Calculated properties

* H loss from cyclic CCHCHCHCHCH* to cyclic CCCHCHCHCH* and adsorbed H on Si-terminated Mo5Si3(110): harmonic transition-state theory on RPBE//rev-vdW-DF2 lg(k_fwd/s⁻¹) at 200 °C 2.6, lg(k_fwd/s⁻¹) at 300 °C 4.3, lg(k_fwd/s⁻¹) at 400 °C 5.5, 300 °C reverse rate constant per site at unit coverages, log10(k/s⁻¹) -0.1
* dissociation of adsorbed CH2CHCH into adsorbed C2H2 and CH2 on the Al-terminated NiAl(100) surface: harmonic transition-state theory on rev-vdW-DF2 (remark: this method missed its lab check on barriers) lg(k_fwd/s⁻¹) at 200 °C 0.7, lg(k_fwd/s⁻¹) at 300 °C 2.9, lg(k_fwd/s⁻¹) at 400 °C 4.5, 300 °C reverse rate constant per site at unit coverages, log10(k/s⁻¹) -1.3
* HfNCl3* + H* -> HfNCl2* + HCl* on Hf/N-terminated HfN (100): harmonic transition-state theory on optB88-vdW//rev-vdW-DF2 (remark: the same calculation in rev-vdW-DF2 missed its lab check on barriers; freeing the products takes more than this barrier; a much lower path may exist; the path's real top is probably higher; only an estimate, as no saddle converged; a reactant or product has no intact minimum) log10 of the forward rate coefficient in s⁻¹ per surface site at 200 °C, for unit coverages of the reactants -17.5, log10 of the forward rate coefficient in s⁻¹ per surface site at 300 °C, for unit coverages of the reactants -12.1, log10 of the forward rate coefficient in s⁻¹ per surface site at 400 °C, for unit coverages of the reactants -8.4
* the reaction Mo(CH2CHCH2)Cp(CO)2* → Mo(CH2CHCH2)(CO)2* + (Cp)* on Mo(321): harmonic transition-state theory on RPBE//rev-vdW-DF2 (remark: an adsorbate's ring lies on the surface, and has nearly left its metal) lg(k_fwd/s⁻¹) at 200 °C 9.2, lg(k_fwd/s⁻¹) at 300 °C 9.9, lg(k_fwd/s⁻¹) at 400 °C 10.5
* the reaction Ti(N(CH3)2)3(Cp)* → Ti(N(CH3)2)3* + (Cp)* on Si-terminated C54-TiSi2(111) precovered with 7.7 CH3 per nm², 1.82 nm² cell: harmonic transition-state theory on optB88-vdW//rev-vdW-DF2 (remark: the same calculation in rev-vdW-DF2 missed its lab check on clean surfaces' barriers; the surface itself rearranges; an adsorbed state may be short-lived; only an estimate, as no saddle converged; may be too fast, as any rise to the separated fragments isn't counted) lg(k_fwd/s⁻¹) at 200 °C -8.5, lg(k_fwd/s⁻¹) at 300 °C -4.6, lg(k_fwd/s⁻¹) at 400 °C -1.9
* the reaction Si(CH3)3(OCH(CH2N(CH3)2)(CH3))* → Si(CH3)2(OCH(CH2N(CH3)2)(CH3))* + CH3* on Ni(111): harmonic transition-state theory on rev-vdW-DF2 (remark: this method missed its lab check on barriers) lg(k_fwd/s⁻¹) at 200 °C -6.7, lg(k_fwd/s⁻¹) at 300 °C -3.5, lg(k_fwd/s⁻¹) at 400 °C -1.2, 300 °C reverse rate constant per site at unit coverages, log10(k/s⁻¹) -7.1, log10 of the reactive sticking coefficient at 300 °C -10.4
* CH3CH(CH3)NCCH3(a) → CH3C(CH3)NCCH3(a) + H(a) on the Al-terminated (10-11) face of Ni2Al3: harmonic transition-state theory on optB88-vdW//rev-vdW-DF2 (remark: the same calculation in rev-vdW-DF2 missed its lab check on barriers) lg(k_fwd/s⁻¹) at 200 °C 2.1, lg(k_fwd/s⁻¹) at 300 °C 4.1, lg(k_fwd/s⁻¹) at 400 °C 5.5, 300 °C reverse rate constant per site at unit coverages, log10(k/s⁻¹) 5.3
* transfer of one hydrogen atom from H2O* to the surface, leaving OH*, on Rh(211) initially covered with 1.7 Cp rings/nm², 1.78 nm² cell: harmonic transition-state theory on rev-vdW-DF2 (remark: this method missed its lab check on clean surfaces' barriers; the search may have missed a lower arrangement of the layer) lg(k_fwd/s⁻¹) at 200 °C 6.6, lg(k_fwd/s⁻¹) at 300 °C 7.6, lg(k_fwd/s⁻¹) at 400 °C 8.3, 300 °C reverse rate constant per site at unit coverages, log10(k/s⁻¹) 3.0
* reaction HCl* → Cl* + H* on Si-terminated PtSi(011) (axes b < a < c) precovered with 10.1 F per nm², 1.58 nm² cell: harmonic transition-state theory on r²SCAN+rVV10//rev-vdW-DF2 (remark: the same calculation in rev-vdW-DF2 missed its lab check on clean surfaces' barriers; the surface itself rearranges; the layer rearranges into a lower form than its reference; an adsorbed state may be short-lived; the layer has a lower arrangement that the search missed; the barrier may be far too high, as the path may not begin at the reactant's lowest pose; counts from the reactant's rearranged layer; the top may be too high, as its layer is in a higher form than the reactant's; may include a further rebuilding of the surface; the saddle is mainly another motion than the bond's breaking) lg(k_fwd/s⁻¹) at 200 °C 6.0, lg(k_fwd/s⁻¹) at 300 °C 6.8, lg(k_fwd/s⁻¹) at 400 °C 7.4
* reaction MoO2Br2* + Si* → MoO2Br* + SiBr* on Si-terminated Mo3Si(110) precovered with 8.9 Si per nm², 1.35 nm² cell: harmonic transition-state theory on rev-vdW-DF2 (remark: this method missed its lab check on clean surfaces' barriers; the surface itself rearranges; only an estimate, as no saddle converged; may be too fast, as any rise to the separated fragments isn't counted) log10 of the forward rate coefficient in s⁻¹ per surface site at 200 °C, for unit coverages of the reactants 10.1, log10 of the forward rate coefficient in s⁻¹ per surface site at 300 °C, for unit coverages of the reactants 10.5, log10 of the forward rate coefficient in s⁻¹ per surface site at 400 °C, for unit coverages of the reactants 10.8
* Cu(dmap)2(ads) → Cu(CH3N(CH3)CH2C(CH3)O)(dmap)(ads) + H(ads) on θ-CuAl2(001) with Al termination and 2.7 C2H5/nm² preadsorbed, 1.83 nm² cell, dmap: 1-dimethylamino-2-propoxide: harmonic transition-state theory on RPBE//rev-vdW-DF2 (remark: the surface itself rearranges; an adsorbed state may be short-lived; may be too fast, as any rise to the separated fragments isn't counted; further bonds break past the saddle) lg(k_fwd/s⁻¹) at 200 °C -0.1, lg(k_fwd/s⁻¹) at 300 °C 2.3, lg(k_fwd/s⁻¹) at 400 °C 4.0
* the reaction N2H4* → 2 NH2* on Ir(211) precovered with 1.6 acac per nm², 1.82 nm² cell, acac: acetylacetonate: harmonic transition-state theory on RPBE//rev-vdW-DF2 (remark: the layer rearranges into a higher form than its reference, and a lower one may exist; the layer has a lower arrangement that the search missed; the search may have missed a lower arrangement of the layer) lg(k_fwd/s⁻¹) at 200 °C 11.3, lg(k_fwd/s⁻¹) at 300 °C 11.7, lg(k_fwd/s⁻¹) at 400 °C 12.0
* reaction AlH3(N(CH3)3)* → AlH3* + N(CH3)3* on Al/Co-terminated CoAl(110) precovered with 3.3 CH2CHCH2 per nm², 0.91 nm² cell: harmonic transition-state theory on rev-vdW-DF2 (remark: this method missed its lab check on clean surfaces' barriers; only an estimate, as no saddle converged; may be too fast, as any rise to the separated fragments isn't counted) lg(k_fwd/s⁻¹) at 200 °C 9.3, lg(k_fwd/s⁻¹) at 300 °C 10.0, lg(k_fwd/s⁻¹) at 400 °C 10.6, decadic logarithm of the reactive sticking coefficient at 300 °C in the absence of blocking by the layer 0.0
* the reaction SiCl4* → SiCl3* + Cl* on Ru/Si-terminated CsCl-type RuSi(110) precovered with 14.4 Si per nm², 0.97 nm² cell: harmonic transition-state theory on RPBE//rev-vdW-DF2 (remark: DFT didn't follow the whole path; the reactant is unbound in this method, so this means little) lg(k_fwd/s⁻¹) at 200 °C 0.4, lg(k_fwd/s⁻¹) at 300 °C 2.5, lg(k_fwd/s⁻¹) at 400 °C 4.0
* the reaction CoCp(CO)2* → Co(cyclo[CCHCHCHCH])(CO)2* + H* on Si-terminated CoSi2(111) precovered with 6.1 I per nm², 1.49 nm² cell: harmonic transition-state theory on optB88-vdW//rev-vdW-DF2 (remark: the same calculation in rev-vdW-DF2 missed its lab check on clean surfaces' barriers; the layer rearranges into a higher form than its reference, and a lower one may exist; the search may have missed a lower arrangement of the layer; may be too fast, as any rise to the separated fragments isn't counted) lg(k_fwd/s⁻¹) at 200 °C -10.4, lg(k_fwd/s⁻¹) at 300 °C -6.5, lg(k_fwd/s⁻¹) at 400 °C -3.8, decadic logarithm of the reactive sticking coefficient at 300 °C in the absence of blocking by the layer -17.9
* reaction Ru(cymene)(chd)* → Ru(cymene)* + chd* on Ru(10-15), chd: 1,3-cyclohexadiene, cymene: p-cymene: harmonic transition-state theory on r²SCAN+rVV10//rev-vdW-DF2 (remark: the same calculation in rev-vdW-DF2 missed its lab check on barriers; an adsorbate's ring lies on the surface, and has nearly left its metal) lg(k_fwd/s⁻¹) at 200 °C 7.6, lg(k_fwd/s⁻¹) at 300 °C 8.6, lg(k_fwd/s⁻¹) at 400 °C 9.4, 300 °C reverse rate constant per site at unit coverages, log10(k/s⁻¹) 1.0